First-principles data

Calculations on the reaction CH3NH2* → CH3NH* + H* on Si-terminated ZrSi2(021) (axes c < a < b) with r2SCAN+rVV10//rev-vdW-DF2 (remark: the same calculation in rev-vdW-DF2 missed its lab check) yield an activation energy (E_a) relative to the adsorbed reactant state of 0.70 eV and an apparent activation barrier, referenced to the gas-phase reactant of -0.43 eV.

With r2SCAN+rVV10//rev-vdW-DF2, we obtain for the reaction CHOH* → CH* + OH* on Si-terminated MnP-type RhSi(011) (axes b < a < c) (remark: the same calculation in rev-vdW-DF2 missed its lab check) an activation energy (E_a) relative to the adsorbed reactant state of 0.49 eV.

Calculations on the reaction CH3CH2CH2CH3* → CH3CH2CH2CH2* + H* on Al/Ni-terminated NiAl(110) with r2SCAN+rVV10//rev-vdW-DF2 (remark: the same calculation in rev-vdW-DF2 missed its lab check) yield an activation energy (E_a) relative to the adsorbed reactant state of 1.29 eV and an apparent activation barrier, referenced to the gas-phase reactant of 0.92 eV.

With r2SCAN+rVV10//rev-vdW-DF2, we obtain for the surface reaction NO(ads) → N(ads) + O(ads) on N/Ti-terminated TiN(100) (remark: the same calculation in rev-vdW-DF2 missed its lab check) an activation energy (E_a) relative to the adsorbed reactant state of 0.98 eV.

Calculations on the bond-breaking step that turns adsorbed SiCl3N(CH3)2 into adsorbed SiCl2N(CH3)2 plus chlorine adatom on Ni/Si-terminated NiSi(111) with r2SCAN+rVV10//rev-vdW-DF2 (remark: the same calculation in rev-vdW-DF2 missed its lab check; the saddle is mainly another motion than the bond's breaking) yield an activation energy (E_a) relative to the adsorbed reactant state of 0.39 eV and an apparent activation barrier, referenced to the gas-phase reactant of -0.48 eV.

Calculations on the reaction cyclo[C(CHCH3)CHCHCHCH]* → CH3CHC(CH)CHCHCH* on Si-terminated CoSi2(111) with rev-vdW-DF2 (remark: this method missed its lab check) yield an activation energy (E_a) relative to the adsorbed reactant state of 0.91 eV and an apparent activation barrier, referenced to the gas-phase reactant of -0.77 eV.

Calculations on the reaction Si(CH3)2(N(CH3)2)* → N(CH3)2* + Si(CH3)2* on Mo(110) with rev-vdW-DF2 (remark: this method missed its lab check) yield an activation energy (E_a) relative to the adsorbed reactant state of 0.71 eV.

Calculations on surface decomposition of SiF2* to SiF* + F* on the Si termination of tetragonal-phase MoSi2(112) with r2SCAN+rVV10//rev-vdW-DF2 (remark: the same calculation in rev-vdW-DF2 missed its lab check; the surface itself rearranges) yield an activation energy (E_a) relative to the adsorbed reactant state of 0.65 eV and an apparent activation barrier, referenced to the gas-phase reactant of -1.58 eV.

With RPBE//rev-vdW-DF2, we obtain for the reaction O3* → O2* + O* on Ir(111) precovered with 9.7 O per nm² (1.03 nm² cell) (remark: the layer rearranges into a higher form than its reference, and a lower one may exist; it may split as it lands; the search may have missed a lower arrangement of the layer; the barrier may be too low, as DFT didn't follow the whole path) an activation energy (E_a) relative to the adsorbed reactant state of 0.01 eV.

With optB88-vdW//rev-vdW-DF2, we obtain for decomposition of adsorbed CH2C to adsorbed CH2 and adsorbed atomic carbon on Al-terminated RuAl(100) (remark: the same calculation in rev-vdW-DF2 missed its lab check) an activation energy (E_a) relative to the adsorbed reactant state of 1.62 eV.

With optB88-vdW//rev-vdW-DF2, we obtain for the dissociation of adsorbed NH2NH into adsorbed NHNH and H on Ru(10-11) (remark: the same calculation in rev-vdW-DF2 missed its lab check) an activation energy (E_a) relative to the adsorbed reactant state of 0.82 eV.

With optB88-vdW//rev-vdW-DF2, we obtain for the dissociation of adsorbed SiHCl3 into adsorbed SiHCl2 and Cl on Rh(211) (remark: the same calculation in rev-vdW-DF2 missed its lab check; it probably has a faster way to split; the saddle is mainly another motion than the bond's breaking; further bonds break past the saddle) an activation energy (E_a) relative to the adsorbed reactant state of 0.12 eV and an apparent activation barrier, referenced to the gas-phase reactant of -0.84 eV.

Calculations on the bond-breaking step that turns adsorbed NH2 into adsorbed NH plus hydrogen adatom on Al/Co-terminated CoAl(110) with r2SCAN+rVV10//rev-vdW-DF2 (remark: the same calculation in rev-vdW-DF2 missed its lab check; the slab's lower magnetic state isn't used) yield an activation energy (E_a) relative to the adsorbed reactant state of 0.51 eV.

Calculations on the dissociation of adsorbed AlH3 into adsorbed AlH2 and H on Cu(111) with RPBE//rev-vdW-DF2 yield an activation energy (E_a) relative to the adsorbed reactant state of 0.05 eV and an apparent activation barrier, referenced to the gas-phase reactant of -1.16 eV.

With rev-vdW-DF2, we obtain for cleavage of iodine from surface-bound AlBrI2, with AlBrI and I both staying adsorbed, on Al3Ti(110) terminated by aluminum (remark: this method missed its lab check) an activation energy (E_a) relative to the adsorbed reactant state of 0.02 eV and an apparent activation barrier, referenced to the gas-phase reactant of -2.34 eV.

Calculations on surface decomposition of SiCl2N(CH3)2* to SiClN(CH3)2* + Cl* on the Si termination of tetragonal-phase WSi2(112) with optB88-vdW//rev-vdW-DF2 (remark: the same calculation in rev-vdW-DF2 missed its lab check) yield an activation energy (E_a) relative to the adsorbed reactant state of 0.26 eV.